DFT results

Compound	Symmetry	Case	Functional	Remark	Result
RhNiCu2	C2/m	(010) surface, 6.4 Å film	BLYP	-	work function 4.13 eV
Co₄FeZr	F4̄3m, No. 216	Zn substituting for Fe (Zn_Fe), substituted fraction x = 1/4	PBEsol+DMFT	-	largest lasting moment of a d shell in the paramagnet 2.650 μB; largest instantaneous moment of a d shell 2.824 μB
AlPd₂Sr(010) surface	Pmmn, No. 59	t_film = 10.3 Å	mBEEF	-	work function 3.79 eV
Cd₃MgS₃Te	Cm, No. 8	neutral S vacancy defect (Vac_S) (site 4 of 6), 32-atom simulation cell, with respect to the elemental phases	DFT-LDA	doubtful: it includes the strain energy of another functional's geometry	defect formation energy 3.13 eV
tellurium tetrabromide	C2/c, No. 15	neutral interstitial He atom (Heᵢ), calculated in a cell of 30 atoms	rVV10	doubtful: it relaxed to a cell whose proportions differ from the given one's by over 8%	computed widest gap near the Fermi level 1.948 eV; computed gap between filled and empty levels 1.948 eV
Cu₂AgAu₃	P4/mmm, No. 123	-	GGA-PBEsol	-	energy of formation -0.06 eV per atom
HfTaS2Se2	C2/m	sheet, 1 layer	r2SCAN+D3(BJ)	-	mean distance to the nearest neighbour 2.532 Å; height between the outermost atoms 3.303 Å; lattice constant a 3.545 Å; lattice constant b 6.166 Å
AgRhF₆	R3̄, No. 148	Bi substituting for Ag (Bi_Ag), substituted fraction x = 1/4	DFT-LDA	-	density of states within about 0.4 eV of the Fermi level 0.680 states/eV per atom; spin polarisation near the Fermi level -34.96 %; net spin moment of the cell 6.111 μB; largest spin moment on one atom 0.840 μB
Zn₃Ni₁₂W	P4/mmm, No. 123	-	GGA-PBEsol	-	elastic constant C13 177.9 GPa; elastic constant C33 277.0 GPa; elastic constant C44 135.5 GPa; largest spin moment on one atom 0.409 μB; Poisson's ratio (Hill average) 0.309
Al₈Cu₃Ru	Pm3̄m, No. 221	-	GGA-PBEsol	-	density of states within about 0.4 eV of the Fermi level 0.416 states/eV per atom
VZnLa₂O₆(112̄0) surface	R3̄, No. 148	t_film = 11.1 Å	HSE	-	net moment 0.10 μB per atom
BaCaCdSb2	Cmc21	-	PET-OMat-S (machine-learned potential)	-	bulk modulus 33 GPa
Pb6SeS5	P-62m	-	GGA-PBEsol	-	elastic Debye temperature 202.2 K
AlGa₃In₂P₆	Pm, No. 6	Zn substituting for Ga (Zn_Ga) (site 2 of 3), substituted fraction x = 1/6	PBEsol+D3	-	computed widest gap near the Fermi level 1.183 eV; computed gap between filled and empty levels 0.000 eV
YNiIn2	Cmcm	-	r²SCAN	-	elastic Debye temperature 297.8 K
Ta2WCu	P4/mmm	-	EAM (force field)	doubtful: it relaxed to a cell whose proportions differ from the given one's by over 8%	shear modulus (Hill average) 71.93 GPa; Young's modulus (Hill average) 188.3 GPa; elastic constant C11 230.7 GPa; elastic constant C12 135.9 GPa; elastic constant C13 133.2 GPa; elastic constant C33 216.3 GPa
Ga₄Nb₂Ti(101) surface	I4/mmm, No. 139	t_film = 4.2 Å	HSE	-	work function 4.50 eV
Ru₂Sc₃Mg(110) surface	P4/mmm, No. 123	t_film = 9.1 Å	optPBE-vdW	-	work function 4.00 eV
SnNi₂Y₂	-	(100) surface slab, thickness ≈ 7 Å, indices referred to the ordered cell, Pt substituted for the outermost Ni	BEEF-vdW	-	work function 3.41 eV
rubidium	-	(001) surface slab, approx. thickness 11 Å, Cs instead of the outermost Rb	GGA-PBEsol	doubtful	density of states within about 0.2 eV of the Fermi level 1.257 states/eV per atom
Ga₂Zn₂SrBa₂(112̄0) surface	R3̄m, No. 166	t_film = 9.0 Å	r²SCAN	-	surface energy 0.63 J/m²
NaZnP	P63/mmc	Al substituting for Zn, 1 in 8	r²SCAN	-	substitution energy 1.05 eV
Sr2OTe	Cmcm	(110) surface, 12.2 Å film	GGA-PBEsol	-	electron affinity 2.60 eV
Ca₃BPO₃	P6₃/mmc, No. 194	neutral B vacancy defect (Vac_B), calculated in a cell of 48 atoms	SOGGA	-	net spin moment of the cell 3.006 μB; largest spin moment on one atom 0.507 μB
CaAlAsO	P63mc	(11-20) surface, 9.7 Å film	r2SCAN+D3(BJ)	-	ionization potential 4.86 eV
In₂PdIrBa(100) surface	P4/nmm, No. 129	t_film = 7.0 Å	HSEsol+SOC	doubtful: it includes the strain energy of another functional's geometry	surface energy 0.93 J/m²
SnPd₂Ti₂(101̄1) surface	R3̄m, No. 166	t_film = 11.1 Å	MS0	-	net moment 0.48 μB per atom
BiSbAs₂Se₂	C2/m, No. 12	-	HSE06+D3(BJ)	-	computed band gap 0.00 eV
In₆Ag₆Ca	C2/m, No. 12	Cd substituting for Ag (Cd_Ag) (site 1 of 2), substituted fraction x = 1/12	r2SCAN+rVV10	-	density of states within about 0.4 eV of the Fermi level 0.301 states/eV per atom
C14 TiCr2	P63/mmc	Pt substituting for Cr (6-fold site), 1 in 24	HSE	-	substitution energy -2.56 eV
FeSi-type ruthenium monosilicide	P2₁3, No. 198	Cr substituting for Ru (Cr_Ru), substituted fraction x = 1/16	GGA-PBEsol	-	net spin moment of the cell 2 μB; largest spin moment on one atom 1.532 μB
Ni2AuInSb	P3m1	Sn substituting for Sb, 1 in 6	BEEF-vdW	-	density of states within about 0.4 eV of the Fermi level 0.489 states/eV per atom